According to ωB97X, monoclinic Rb2Ag2HfTe4 in C2/m ((001) plane strained biaxially by +1%) has a calculated smallest direct gap of 4.928 eV.

According to PBEsol, rhombohedral In4Al3NAs6 in R3m ((0001) plane strained biaxially by +4.5%) has a strain energy of 37.23 meV/atom and an average in-plane stress (tensile positive) of 5.208 GPa.

According to HSE06, tetragonal Nb2VPt in P42/mmc (ferromagnetic) has a calculated band gap of 0.0 eV.

At the HSE06+D3 level, monoclinic Si2HCl5 in P21/c (+3.6% uniaxial deformation along [001]) shows a longest Cl bond length in the first coordination shell of 2.038 Å.